Simulation summary

1. Ga<sub>2</sub>O<sub>3</sub> in the amorphous phase, no defects, quench #7: LAK ΔSCF on r2SCAN geometries (remark: such values missed their lab check; a learned potential made the glass) shift in the mean binding-energy separation (O 1s minus Ga 2p) with respect to crystalline β-Ga<sub>2</sub>O<sub>3</sub> -0.07 eV